Computed values

| crystal | symmetry | theory | remark | result |
|---|---|---|---|---|
| GeSi2 | I-4m2 | DFT (PBEsol) | without LO-TO splitting | highest Γ-point phonon frequency 478 cm⁻¹ |
| Ba3NbSn2O9 | P-3m1 | r²SCAN-L | - | near-Fermi-level density of states (DOS, window half-width ≈ 0.4 eV) 0.283 states/eV per atom |